BEEF-vdW gives an orthorhombic HfW₂TiO₈(010) slab (Imm2, No. 44) (10.2 Å slab) an E_vac − E_F of 4.16 eV.
DFT-PBEsol gives a rhombohedral Pd₂Ni₃(10-11) slab (R-3m, No. 166) (4.5 Å slab) an E_vac − E_F of 5.06 eV.